First-principles data

| Compound | Symmetry | Case | Functional | Remark | Result |
|---|---|---|---|---|---|
| 3C-silicon carbide | No. 216 | substitutional chlorine impurity at the carbon site, 3C polytype, charge +2, spin 1/2, about Td symmetry, nucleus: C with 4 Si at 1.88 to 1.89 Å, 5.25 Å from the atom with the most spin, mean of 4 alike | HSE06 | the cell is far too small for this state | isotropic HFCC for ¹³C 11.3 MHz; axial component b of the carbon-13 hyperfine tensor (A∥ = a + 2b) 0.02 MHz; spin density integrated over the atom's Voronoi cell 0.002 electrons; atomic s spin population ρ_s (PAW sphere) 0.002 electrons |
| a-SiO2 (4.1 OH/nm²) | - | reaction Ru(tmm)(CO)3 → Ru(tmm)(CO)2* + CO (Ru(tmm)(CO)3 = tricarbonyl(trimethylenemethane)ruthenium) at a full inhibitor layer of butyltrihydroxysilane (bound by Si(nBu)(OH)3 + H* → SiC4H11O2* + H2O; 2.8 per nm²), 1.45 nm² cell, gas at 10 Pa | transition-state theory on optB88-vdW//r2SCAN+rVV10 | not checked against measurements; from a constrained structure, not a true saddle; one patch of a glass that a learned potential made; the slab has a lower form; with estimated vibrations | lg(k/s⁻¹) for the reaction starting from the adsorbed state, 250 °C -21.0 |